Simulation summary

At the r2SCAN level, RbTa2O5 (space group Cmmm) shows an enthalpy of formation of -2.85 eV atom⁻¹. According to MACE-MPA-0 (machine-learned potential), Ni4TiSi3 (space group R3) has an enthalpy of formation of -0.49 eV atom⁻¹. At the SevenNet-0 (machine-learned potential) level, Re2S3Se (space group P-6m2) (remark: doubtful: it includes the strain energy of another functional's geometry) shows an enthalpy of formation of -0.31 eV atom⁻¹. According to vdW-DF-cx, Na2NiO2 (space group Cmc21) has an enthalpy of formation of -1.30 eV atom⁻¹.